| Compound | Space group | Functional | Volume [Å³ per atom] |
|---|---|---|---|
| VMoTe₂ | P3̄m1 | MACE-MPA-0 (machine-learned potential) | 21.6 |